Calculated properties

Formula; Symmetry; Case; Theory; Remark; Result
Cd3ZnSe2Te2; Pm, #6; In substituting for Cd (InCd) (site 2 of 3), 1 out of 12; PET-MAD-S 1.6 (machine-learned potential); -; energy of substitution 0.53 eV
CuZnCr4S8; F222, #22; -; PBEsol; -; "density of states N(E) averaged over approximately EF ± 0.4 eV 0.333 states/eV per atom; spin polarization near EF 84.25 %; highest spin moment of any atom 2.617 Bohr magnetons"
chalcopyrite AgAlS2; I-42d, #122; Ir substituting for Al (IrAl), 1 out of 8; r2SCAN+D3(BJ)-ATM; -; "net μ_spin per cell 2 Bohr magnetons; highest spin moment of any atom 0.955 Bohr magnetons"
SnGeTe4; I-4, #82; -; r2SCAN; doubtful: it relaxed to a cell whose proportions differ from the given one's by over 8%; volume 38.1 Å³ per atom
LaRhAl4Si2; P4/mmm, #123; neutral C at an interstitial site (C_i), supercell of 32 atoms; HISS+SOC; -; density of states N(E) averaged over approximately EF ± 0.4 eV 0.198 states/eV per atom
VP4; C2/c; (001) surface, 5.4 Å film; PBEsol; -; density of states N(E) averaged over approximately EF ± 0.2 eV 0.480 states/eV per atom
BaMo3Te3 (0001) surface; P6_3/m, #176; 6.8 Å thick; r2SCAN; -; density of states N(E) averaged over approximately EF ± 0.2 eV 0.950 states/eV per atom
LaZrSbO6 (11-20) surface; P312, #149; 10.8 Å thick; r2SCAN; -; surface energy per unit area 1.28 J/m²